Calculated properties

Cu (Fm-3m), in biaxial tension in (111), equal strains in the plane, free along its normal; DFT (r2SCAN); length of the most stretched Cu–Cu bond at 10% biaxial strain 2.779 angstrom